- InGaZnO4 [P2/m], Ga on Zn's site next to a vacancy of In, Ga and Zn ordered in rows, charge -2, on the In site with 6 O at 2.15 to 2.21 Å, atom: Ga with 5 O at 1.82 to 2.35 Å, part of the defect: PBEsol ΔSCF on r2SCAN geometries (remark: such values missed their lab check, which had only other elements) Ga 2p core-electron binding energy shift (ΔCEBE) relative to the pristine lattice -0.32 eV
- alpha-quartz silica, Cr at the Si position, net spin moment: 1 μB for charge +1, 2 μB for charge 0: HSE06 ΔQ (+1/0) 1.46 amu^½ Å, largest atom displacement on changing charge state, +1/0 0.09 Å
- reaction Ti(C6H6)2* → Ti(C6H6)* + C6H6* on Si-terminated C54-TiSi2(111) precovered with 17.6 Si per nm², in-plane cell area 1.82 nm²: optB88-vdW//rev-vdW-DF2 (remark: the same calculation in rev-vdW-DF2 missed its lab check on clean surfaces' barriers; the layer is metastable; DFT didn't follow the whole path; the clean surface's cell may differ in width; the clean surface's value is doubtful) ΔΔE_TS (covered − clean, each vs. gas phase) -0.09 eV
- formation of solid WSi<sub>2</sub> from WO<sub>2</sub>Cl<sub>2</sub>(g) and 5 SiH<sub>2</sub>I<sub>2</sub>(g) with release of SiCl<sub>2</sub>(g), 2 SiO(g) and 10 HI(g): optB88-vdW//rev-vdW-DF2 (remark: this method missed its lab check, putting depositions too far uphill) electronic reaction energy ΔE<sub>r</sub> 9.25 eV, Gibbs free energy of reaction at 200 °C and 1 bar partial pressure of each gas 4.50 eV, Gibbs free energy of reaction at 300 °C and 1 bar partial pressure of each gas 3.62 eV, Gibbs free energy of reaction at 400 °C and 1 bar partial pressure of each gas 2.74 eV
- amorphous In-Ga-Zn-O (In:Ga:Zn = 1:3:6), O atom (bonded to 1 In and 2 Zn; 2.55 Å from the defect) at interstitial H (charge -1; as H on metal; nearest metals Zn at 1.6 Å, Zn at 1.6 Å, In at 2.7 Å, Zn at 3.1 Å and Zn at 3.2 Å): r2SCAN (remark: such values missed their lab check; a learned potential made the glass; usually not the lowest form at this charge; includes a lasting rearrangement of the glass) C_Q(¹⁷O) 3.92 MHz, η<sub>Q</sub> 0.81
- otherwise clean Ge(001)-2×1 under +1.5% in-plane strain, reaction Cl* + H* → HCl(g) (recombinative desorption) at neighbouring atoms of two dimers in one row (Ge-Cl and Ge-H), A = 2.64 nm² per surface cell: RPBE//r2SCAN+rVV10 (remark: r2SCAN+rVV10 missed its lab check on barriers) activation energy 1.24 eV, reverse activation energy from the adsorbed products 0.07 eV, ΔE‡_overall, largest rise from any state to a subsequent one, desorption step included 1.24 eV
- fluorinated anatase TiO2(001), with 4.7 terminal F per nm², surface O atom (bonded to 3 Ti; 1.9 Å below the surface's top heavy atom; one of 9 alike): PBEsol ΔSCF on r2SCAN+rVV10 geometries (remark: its lab check passed, but had no case like this; the real surface's full reconstruction is left out) O 1s photoelectron peak position on a vacuum-referenced binding-energy scale calibrated with one experimental line 536.67 eV, O 1s core-level shift with respect to the substrate line 0.06 eV
- clean NiSi(010) (Pnma setting, b the shortest axis), surface Si atom (bonded to 4 Ni and Si, and to Si of the adsorbate; 0.1 Å above the adsorbate-free surface's top heavy atom) beside reacted trisilylamine (split into H7NSi3 (on Ni and Si), H (on Si) and H (on Ni)), surface concentration Γ = 0.89 nm⁻²: r2SCAN+rVV10 (remark: the thin slab distorts; the surface is metastable, as it has a lower form; other products may be lower) Si-Ni bond length (min) 2.26 Å, Si-Ni bond length (max) 2.39 Å, d(Si–Si) 2.59 Å, Si–Si bond length to the adsorbate 2.37 Å